With DFT-r2SCAN, we obtain for a neutral Sb vacancy (site 4 of 5) in ordered In₀.₂₅Al₀.₇₅As₀.₃₇₅Sb₀.₆₂₅ in #160 (48 atoms/cell) (remark: doubtful) a total magnetization of the cell of 0.375 Bohr magnetons and a highest spin moment of any atom of 0.019 Bohr magnetons.

With DFT (LDA), we obtain for O-site N (site 2 of 4) in Na₂BSO₄F₃ in #2 (12.5% N substitution) a total magnetization of the cell of 1 Bohr magnetons and a highest spin moment of any atom of 0.510 Bohr magnetons.

Calculations on N-site S in MnCN₂ in #166 (1/16 substitution) with DFT-r2SCAN (remark: doubtful) yield a total magnetization of the cell of 0.142 Bohr magnetons and a highest spin moment of any atom of 4.352 Bohr magnetons.

Calculations on S-site Co (site 3 of 3) in TiS₃ in #11 (1/24 substitution) with optPBE-vdW yield a total magnetization of the cell of 1 Bohr magnetons and a highest spin moment of any atom of 1.416 Bohr magnetons.

With DFT (LDA), we obtain for Al-site Cd in BiAlO₃ in #99 (1/8 substitution) (remark: doubtful: the moment doesn't fit the electron count, so bands are partly filled on this k-mesh) a total magnetization of the cell of 0.501 Bohr magnetons and a highest spin moment of any atom of 0.054 Bohr magnetons.

With DFT-HSE06, we obtain for Ni-site Co (site 1 of 2) in CaNi₄O₈ in #166 (1/8 substitution) a total magnetization of the cell of 3 Bohr magnetons and a highest spin moment of any atom of 1.727 Bohr magnetons.

Calculations on Bi substituting for Ti in ilmenite NiTiO3 in R-3 (1 in 8) with r2SCAN+rVV10 (remark: not the ground state) yield a total magnetization of the cell of 17 Bohr magnetons and a highest spin moment of any atom of 1.671 Bohr magnetons.

Calculations on In-site Ni in pyrochlore In₂Ge₂O₇ (1/8 substitution) with DFT-r2SCAN yield a total magnetization of the cell of 3 Bohr magnetons and a highest spin moment of any atom of 1.906 Bohr magnetons.

Calculations on Si-site Nb in CuSiO₃ in #51 (12.5% Nb substitution) with DFT-PBEsol (remark: not the ground state) yield a total magnetization of the cell of 7 Bohr magnetons and a highest spin moment of any atom of 0.655 Bohr magnetons.

Calculations on Ca-site Sc (site 1 of 2) in Ca₃MnN₄ in #31 (1/12 substitution) with HISS yield a total magnetization of the cell of 5 Bohr magnetons and a highest spin moment of any atom of 1.905 Bohr magnetons.

Calculations on a neutral Sn vacancy (site 1 of 2) in Sn4PtS10 in P-3m1 (45-atom cell) with DFT-PBEsol (remark: doubtful) yield a total magnetization of the cell of 0.000 Bohr magnetons and a highest spin moment of any atom of 0.000 Bohr magnetons.

Calculations on As substituting for Se (site 1 of 5) in HfSSe in P1 (1 in 10) with DFT-PBEsol (remark: doubtful) yield a total magnetization of the cell of 0.195 Bohr magnetons and a highest spin moment of any atom of 0.072 Bohr magnetons.

Calculations on Al-site Pb (site 2 of 4) in Ga₂Al₄AsSb₅ in #156 (1/16 substitution) with r2SCAN+rVV10 (remark: doubtful: the moment doesn't fit the electron count, so bands are partly filled on this k-mesh) yield a total magnetization of the cell of 0.556 Bohr magnetons and a highest spin moment of any atom of 0.061 Bohr magnetons.

With BEEF-vdW, we obtain for Hf-site Sc (next to 3 Al, 12 Mn and 1 Nb) in Hf₂NbMn₈Al in #156 (1/6 substitution) (remark: doubtful) a total magnetization of the cell of 4.553 Bohr magnetons.

With DFT-r2SCAN, we obtain for a neutral Sc vacancy in ordered Sc₀.₄Al₀.₆N in #44 (50 atoms/cell) a total magnetization of the cell of 3 Bohr magnetons and a highest spin moment of any atom of 0.637 Bohr magnetons.

Calculations on Cu substituting for Ca in CaF2 in Fm-3m (1 in 16) with DFT-HSE06 yield a total magnetization of the cell of 1 Bohr magnetons and a highest spin moment of any atom of 0.856 Bohr magnetons.

With DFT-PBEsol, we obtain for a neutral Yb vacancy in YbNi₂ in #227 (24 atoms/cell) (remark: doubtful) a total magnetization of the cell of 1.803 Bohr magnetons.

With LMBJ, we obtain for O-site P in Ba₂SrSeO₆ in #225 (1/24 substitution) a total magnetization of the cell of 1 Bohr magnetons and a highest spin moment of any atom of 0.401 Bohr magnetons.

With DFT-PBEsol, we obtain for Ti-site vanadium in SrTiF₆ in #225 (1/4 substitution) a total magnetization of the cell of 1 Bohr magnetons and a highest spin moment of any atom of 0.942 Bohr magnetons.

With BLYP+D3, we obtain for a neutral Cd vacancy (next to 2 S, 1 Se and 1 Te) in Cd₆S₂Se₃Te in #157 (36 atoms/cell) (remark: doubtful: the moment doesn't fit the electron count, so bands are partly filled on this k-mesh) a total magnetization of the cell of 1.242 Bohr magnetons and a highest spin moment of any atom of 0.464 Bohr magnetons.

Calculations on O-site N in Li₂CuO₂ in #12 (1/12 substitution) with DFT-r2SCAN yield a total magnetization of the cell of 5 Bohr magnetons and a highest spin moment of any atom of 0.641 Bohr magnetons.

Calculations on Nb-site vanadium in NbAu₂ in #191 (1/9 substitution) with DFT-PBEsol (remark: doubtful) yield a total magnetization of the cell of 0.664 Bohr magnetons.

Calculations on Cl substituting for O (6-fold site) in Ba3SrNb2O9 in P-3m1 (1 in 18) with DFT-r2SCAN (remark: doubtful: the moment doesn't fit the electron count, so bands are partly filled on this k-mesh) yield a total magnetization of the cell of 0.751 Bohr magnetons and a highest spin moment of any atom of 0.127 Bohr magnetons.

With DFT-r2SCAN, we obtain for F-site O in K₄H₃F in #221 (1/4 substitution) a total magnetization of the cell of 0.999 Bohr magnetons and a highest spin moment of any atom of 0.588 Bohr magnetons.

Calculations on Pb-site Fe (3-fold site) in Pb₃O₄ in #135 (1/12 substitution) with DFT-PBEsol (remark: doubtful: the moment doesn't fit the electron count, so bands are partly filled on this k-mesh) yield a total magnetization of the cell of 4.133 Bohr magnetons and a highest spin moment of any atom of 3.138 Bohr magnetons.

Calculations on Cd-site Ga in Cs₃CdBr₅ in #140 (1/4 substitution) with WC yield a total magnetization of the cell of 1 Bohr magnetons and a highest spin moment of any atom of 0.324 Bohr magnetons.

With DFT-PBEsol, we obtain for C-site P (site 2 of 2) in AgC₂O₂ in #14 (6.25% P substitution) a total magnetization of the cell of 1 Bohr magnetons and a highest spin moment of any atom of 0.179 Bohr magnetons.

Calculations on S-site P (next to 3 Cd and 1 Mn) in Cd₄MnS₅ in #82 (1/15 substitution) with DFT-PBEsol yield a total magnetization of the cell of 14 Bohr magnetons and a highest spin moment of any atom of 4.080 Bohr magnetons.

With DFT-r2SCAN, we obtain for the neutral Cu interstitial in CaMgF₄ in #15 (24 atoms/cell) a total magnetization of the cell of 1 Bohr magnetons and a highest spin moment of any atom of 0.146 Bohr magnetons.

With r2SCAN+rVV10, we obtain for O-site N (site 2 of 2) in MgIn₂GeO₆ in #146 (1/24 substitution) a total magnetization of the cell of 1 Bohr magnetons and a highest spin moment of any atom of 0.670 Bohr magnetons.

With DFT-r2SCAN, we obtain for Ba-site Gd in scheelite-type BaWO₄ (12.5% Gd substitution) (remark: doubtful) a total magnetization of the cell of 7.995 Bohr magnetons.

With HISS, we obtain for Cd₂₅Fe₂S₂₇ in #44 (two solute atoms near each other) a total magnetization of the cell of 8 Bohr magnetons and a highest spin moment of any atom of 3.662 Bohr magnetons.